Compound	Space group	System	Functional	RPBE equilibrium volume [A^3/atom]	Formation energy computed using the RPBE functional [eV atom⁻¹]
tetragonal CuNaS	#129	compare: mixture	RPBE	17.87	-0.576